Formula & Symmetry & System & Functional & Remark & Result \\
\hline
α-quartz SiO$_2$ & P3$_2$21, no. 154 & complex of a H interstitial defect and an O self-interstitial, charge -1, C1 symmetry, local vibrational mode: the only one, mainly a stretch of O-H & DFT (r2SCAN) & - & wave number within the harmonic approximation 3846 1/cm; ω$_{harm}$ (defect H → D) 2798 1/cm; harmonic vibrational frequency with ¹⁸O substituted for ¹⁶O at an O site 0.96 Å from the defect H atom 3834 1/cm \\
O-vacancy complex with 2 N in place of 2 neighboring O, near the interface between amorphous Al$_2$O$_3$ and the amorphous InGaZn$_4$O$_7$ beneath it & - & within non-crystalline Al$_2$O$_3$, 0.2 Å from interface no. 1 & hybrid DFT (HSE06) & one site in one model; a metastable level; the glass itself may hold the carrier; a nearby site is lower; a lower state of another sort isn't counted; includes a wider rearrangement of the stack; this method missed its lab check & E(+2/+1) − E$_V$, with E$_V$ of amorphous InGaZn$_4$O$_7$ 2.16 eV; E(+1/0) − E$_V$, with E$_V$ of amorphous InGaZn$_4$O$_7$ 1.74 eV \\
a-In–Ga–Zn–O with cation ratio In:Ga:Zn = 1:1:4 & - & Ga atom (neighbours O at 1.84, 1.84 and 1.84 Å; H at 1.65 Å; nearest metal Zn at 3.09 Å; 1.65 Å from the defect) at an O vacancy holding one H (charge -1; as H on metal; the missing O was bonded to 2 Ga and 1 Zn; nearest metals Ga at 1.8 Å, Zn at 1.9 Å, Ga at 2.7 Å, Ga at 3.1 Å and Ga at 3.4 Å) & DFT (r2SCAN) & not checked against measurements; a learned potential made the glass; it may ionize in a larger cell; metals trap two of the electrons, and in HSE06 such forms are almost never as stable as charge +1; without the cell's charged background, about 0.2 eV higher per unit of positive charge; with the core hole its sign may differ & initial-state gallium 1s core-electron binding energy minus its mean value in the film without defects 0.04 eV; Ga 1s BE shift (initial state only, same atom, defective minus pristine) 0.31 eV \\
bare W(110) & - & ordered monolayer of the phosphonic acid C8H19O3P (R-PO(OH)2 → RPO3* + H2, R = octyl), 4.72 molecules per nm², 1 per cell & r2SCAN+rVV10 on rev-vdW-DF2 geometries & not checked against measurements & reaction energy per molecule relative to the uncoated surface and gas-phase molecules (negative = favorable) -4.19 eV; surface work function prior to functionalisation 5.02 eV \\
gaseous RuCl(CO)4 & - & name: tetracarbonylchlororuthenium & binary-encounter-Bethe (BEB) theory on Hartree-Fock orbitals with an ωB97M-V threshold & not checked against measurements; Hartree-Fock's electronic state may differ from DFT's & total ionisation cross section σ$_{ion}$ for 8 eV electrons 0.0108 Å²; total ionisation cross section σ$_{ion}$ for 10 eV electrons 0.184 Å²; total ionisation cross section σ$_{ion}$ for 12 eV electrons 0.667 Å²; total ionisation cross section σ$_{ion}$ for 15 eV electrons 2.12 Å²; total ionisation cross section σ$_{ion}$ for 20 eV electrons 4.73 Å²; total ionisation cross section σ$_{ion}$ for 30 eV electrons 10.2 Å² \\
cubic AlAs & - & Ag interstitial defect & DFT (r2SCAN) & - & Bader charge on Ag for defect charge state q = +1 -0.10 e; Bader charge on Ag for defect charge state q = 0 -0.41 e \\
SiClF$_3$ on Si-terminated Mo$_5$Si$_3$(110) & - & - & rev-vdW-DF2 & this method missed its lab check & E$_{ad}$ (negative = bound) -0.27 eV; formation energy (gas-phase reference states: HF, SiH$_4$, HCl, H$_2$) -4.91 eV \\
Co(CO)$_4$ adsorbed on the Co(0001) surface & - & - & r2SCAN+rVV10//rev-vdW-DF2 & the same calculation in rev-vdW-DF2 missed its lab check; a ligand is bound by another atom than usual; its magnetic state may differ from rev-vdW-DF2's & E$_{ad}$ (negative = bound) -3.48 eV; formation energy (reference phases: Co(s), CH$_4$(g), H$_2$O(g), H$_2$(g)) 6.35 eV \\
ZnO(11$\bar{2}$0) with an amorphous Al$_2$O$_3$ overlayer & - & mean line of the regular Zn atoms inside the ZnO in a stack & HSE06 ΔSCF & one small model of the interface & Zn 2p3/2 XPS binding energy from the valence-band edge of ZnO, calibrated with one measured peak 1019.08 eV \\
gaseous triisopropylaluminium (Al(iPr)3) & - & Al atom (bonded to 3 C), in the isolated-molecule limit & HSE06 ΔSCF on r2SCAN+rVV10 geometries & its lab check passed, but lacked some of these elements; its calibration, in a metal, may not carry over & Al 2p3/2 photoelectron peak position on a vacuum-referenced binding-energy scale calibrated with one experimental line 78.64 eV \\
clean TiN(100) & - & WCl5 adsorbed on a full inhibitor layer of aniline (bound by aniline → C6H6N* + ½ H2; 4.5 per nm²), less one molecule per cell,, lateral cell area: 1.78 nm² & r2SCAN+rVV10 & the adsorbed precursor is ionized, so this holds only at about one per cell & shortest Cl–H distance between the molecule and an inhibitor (Cl in the molecule, H in the inhibitor) 2.80 angstrom; h(W) of the precursor above the uppermost heavy atom of the unperturbed layer 1.7 angstrom; net molecular charge in the adsorbed state (Bader partitioning) -0.57 e \\
fcc copper(111) electrodes sandwiching roughly 20 Å of melt-quenched TaN & - & lowest total energy of 3 small trial structures, bottom layer first, close-packed directions parallel, both leads aligned with one another & PBEsol + Landauer transport & the same calculation in r2SCAN missed its lab check on sharp joins of pure metals; a learned potential made the glass & area-normalized resistance 6.53 fΩ m²; average electron reflection coefficient 87.9 %; Landauer conductance per unit area 0.1346 ×10¹⁵ S/m² \\
amorphous HfO$_2$ with 6.7 OH/nm² & - & H2O adsorbed on a full inhibitor layer of methoxytrimethylsilane (bound by SiMe3(OMe) + H* → SiC3H9* + CH4O; 2.5 per nm²), lateral cell area: 1.19 nm² & ωB97M-V//r2SCAN+rVV10 & r2SCAN+rVV10 missed its lab check on layers' densities and losses; one patch of a glass that a learned potential made & E$_{ads}$ of the molecule (negative = bound) -1.02 eV \\
($\bar{1}$11) surface of β-ZrF$_4$ & - & reaction Zr(CH3)2* + 2 F* → Zr vacancy + ZrF2(CH3)2(g) at a top Zr atom (originally bonded to 6 F), lateral cell area of 1.80 nm² & HSE06-D3(BJ)//r2SCAN+rVV10 & not checked against measurements & energy to desorb the etch product 2.01 eV \\
gas-phase dissociation PtMe3 → PtMe2 + CH3 & - & - & r2SCAN-D4//ωB97X-D3(BJ) & not checked against measurements & dissociation energy at 0 K 1.29 eV \\
hydroxyl-terminated α-Al$_2$O$_3$(0001) at a bridging OH coverage of 15.3 nm⁻² & - & C atom (in C3H9HfO3; bonded to 3 H and O; one of 3 alike) of the adsorbed product of the step O-H* + Hf(OMe)4 → O-Hf(OMe)3* + MeOH, surface concentration Γ = 0.73 nm⁻² & r2SCAN on r2SCAN+rVV10 geometries & the product may have lower forms & atoms-in-molecules (AIM) charge on C in the ground state 0.60 e; C Bader charge (core-hole state, incl. hole charge) -0.53 e; extra electrons in the adsorbate's Bader volumes with the core hole relative to the ground state (overestimate of charge transfer) 0.12; max–min spread in initial-state C 1s chemical shifts among like atoms 0.12 eV \\
Cu_6 on H-terminated Ge(100)-(2×1), one H per dimer atom & - & lowest-energy structure found, unreacted with the surface & rev-vdW-DF2 & the same calculation in r2SCAN+rVV10 missed its lab check; a larger cell may hold a lower, longer shape; rests on an intact structure that is metastable against reacting with the surface & ΔE per atom relative to bulk metal 1.11 eV; E$_b$/n relative to isolated gas-phase atoms (positive = bound) 2.49 eV; splitting energy into 4-atom + 2-atom adsorbed clusters 1.33 eV; splitting energy into 3-atom + 3-atom adsorbed clusters 1.38 eV \\
substitutional Mo on Si sites at the (110) twin boundary of MnP-type NiSi & - & one impurity atom per 0.68 nm² & DFT (r2SCAN) & not checked against measurements & solute segregation energy to the energetically preferred site from a substitutional site in bulk NiSi (negative if bound) -1.30 eV \\
Mo & Im$\bar{3}$m, no. 229 & interstitial H paired with interstitial N, supercell of 108 sites, pair distance 3.56 Å, 1 shared host neighbour, H with 4 and N with 6 neighbouring Mo & PBEsol on rescaled r2SCAN geometries & not checked against measurements; the interaction reaches far, so further shells and periodic images may matter & E$_{bind}$ (> 0 attractive, < 0 repulsive) 0.072 eV \\
gaseous Rh(acac)2 & - & name: bis(acetylacetonato)rhodium & binary-encounter-Bethe (BEB) theory on Hartree-Fock orbitals with an ωB97M-V threshold & not checked against measurements; Hartree-Fock's electronic state may differ from DFT's & total ionisation cross section σ$_{ion}$ for 50 eV electrons 29.4 Å²; total ionisation cross section σ$_{ion}$ for 70 eV electrons 32.1 Å²; total ionisation cross section σ$_{ion}$ for 100 eV electrons 32.1 Å²; total ionisation cross section σ$_{ion}$ for 200 eV electrons 26.6 Å²; total ionisation cross section σ$_{ion}$ for 500 eV electrons 16.2 Å²; total ionisation cross section σ$_{ion}$ for 1000 eV electrons 9.94 Å² \\
bare Ru(0001) & - & bis(ethylcyclopentadienyl)ruthenium adsorbed on a full inhibitor layer of bis(dimethylamino)dimethylsilane (bound by SiMe2(NMe2)2 → SiC6H17N2* + ½ H2; 1.9 per nm²), less one molecule per cell,, 1.57 nm² cell & rev-vdW-DF2//r2SCAN+rVV10 & not checked against measurements & E$_{ads}$ of the molecule (negative = bound) -1.00 eV \\
CO adlayer on the Rh(111) surface & - & simulation cell of 1.01 nm² in the surface plane & r2SCAN+rVV10//rev-vdW-DF2 & the surface itself rearranges; a forced packing, past saturation; the slab's lower magnetic state isn't used & ΔE$_{ads}$ per adsorbate (mean, 16.9 nm^-2, negative = exothermic) -1.26 eV \\
adsorbate-free Cu(111) & - & S atom (bonded to 3 Cu of the surface) of reacted COS (split into CO (on Cu) and S (on Cu)), surface concentration Γ = 1.14 nm⁻² & r2SCAN on r2SCAN+rVV10 geometries & other products may be lower & atoms-in-molecules (AIM) charge on S in the ground state -0.59 e; S Bader charge (core-hole state, incl. hole charge) -0.52 e; extra electrons in the adsorbate's Bader volumes with the core hole relative to the ground state (overestimate of charge transfer) 0.94 \\
absorbed moisture (a single H2O, molecular or as two -OH groups) in amorphous indium-gallium-zinc oxide with a metal atom ratio of 1:1:2 & - & at a site beside a void where it rests at charge 0 as two hydroxyls, with O bonded to Zn at 1.92 Å, Zn at 2.08 Å, In at 2.35 Å, and O bonded to Ga at 1.83 Å, Zn at 1.97 Å & HISS & a learned potential made the glass; not checked against measurements, and a related check on crystals missed; one site in one model & energy of the dissociated state (two OH groups) relative to the molecular state -0.99 eV \\
the reaction HfNBr2* → HfNBr* + Br* on Hf/N-terminated HfN(100) & - & - & harmonic transition-state theory on r2SCAN+rVV10//rev-vdW-DF2 & the same calculation in rev-vdW-DF2 missed its lab check on barriers; the program warned about an electronic state & log10(k$_f$/s⁻¹) at 200 °C 4.1; log10(k$_f$/s⁻¹) at 300 °C 5.6; log10(k$_f$/s⁻¹) at 400 °C 6.7; log10 of the reverse reaction rate per site in s⁻¹ at unit coverages and 300 °C 7.4 \\
Ir_3 on F-terminated Si(100)-(2×1), one F per dimer atom & - & energetically lowest form found, including reactive binding to the surface & r2SCAN+rVV10 & may include a change of the surface itself; an atom lies within the surface; it reacts with the surface, and a lower structure may well be missing & shortest Ir-Ir distance in the cluster 2.90 angstrom; d$_{min}$ to surface Si 2.25 angstrom; Bader charge transfer from the cluster to the support (positive when the cluster loses electrons) -5.11 e; Hirshfeld-partitioned net spin moment on the supported cluster 0.0 μB; adhesion energy relative to the free cluster frozen in its supported geometry (positive = bound) 17.35 eV \\
a-In-Zn-O (cation ratio In:Zn = 1:3) & - & O atom (bonded to 1 In and 3 Zn; 3.20 Å from the defect) at an O vacancy (charge 0; the missing O was bonded to 2 In and 2 Zn; nearest metals Zn at 1.6 Å, Zn at 1.8 Å, In at 1.9 Å, In at 2.8 Å and Zn at 2.9 Å) & DFT (r2SCAN) & not checked against measurements; a learned potential made the glass; with the core hole its sign may differ & initial-state oxygen 1s core-electron binding energy minus its mean value in the film without defects 0.24 eV; O 1s BE shift (initial state only, same atom, defective minus pristine) 0.13 eV \\
the reaction SiCl2I2* → SiCl2I* + I* on Si-terminated TaSi2(10-12) & - & - & optB88-vdW//rev-vdW-DF2 & not checked against measurements; the surface itself rearranges & ΔE$_{rxn}$ (species adsorbed separately) -1.60 eV \\
a-Ga-Zn-O (cation ratio Ga:Zn = 5:1) & - & O atom (bonded to 3 Ga; 3.92 Å from the defect) at an O vacancy holding one H (charge -1; as H on metal; the missing O was bonded to 3 Ga; nearest metals Ga at 1.5 Å, Ga at 1.7 Å, Ga at 1.9 Å, Ga at 3.3 Å and Ga at 3.5 Å) & DFT (r2SCAN) & such values missed their lab check; a learned potential made the glass; metals trap two of the electrons, and in HSE06 such forms are almost never as stable as charge +1 & ¹⁷O quadrupolar coupling constant C_Q 6.39 MHz; asymmetry η$_Q$ of the quadrupole coupling tensor 0.39 \\
PdBi & P2$_1$/c, no. 14 & r2SCAN-relaxed structure, a < c < b & HSE06 + Boltzmann transport with a constant mean free path & the same calculation in r2SCAN missed its lab check & direction-averaged ordinary low-field Hall coefficient R$_H$ at 295 K (negative for electrons) 0.263 ×10⁻¹⁰ m³/C \\
NiCp2/SiH$_2$Cl$_2$ thermal ALD process for NiSi$_2$ on Si-terminated NiSi$_2$(111) & - & doses: 10 Pa for 2 s then 100 Pa for 10 s, with 5 s purges & a mean-field microkinetic model on rev-vdW-DF2 (worse than guessing on published processes) & this model missed its lab check; growth from the precursor alone may be false; the model has no sink for the precursor's carbon, so any that stays limits growth; some by-products' volatility is assumed; saturation is unsure, as dense layers rebuild the surface; self-limited growth, off the film's composition, with solid C favoured & net growth per cycle (GPC) of Ni at 400 °C 1.7 atoms/nm²; net growth per cycle (GPC) of Si at 400 °C 0.86 atoms/nm² \\
isolated neutral Si–Cu diatomic system & - & lowest state found, E(AB) − E(A) − E(B) & scalar-relativistic CCSD(T) & not checked against measurements & V(r = 1.8 Å) -1.033 eV; V(r = 2 Å) -2.016 eV \\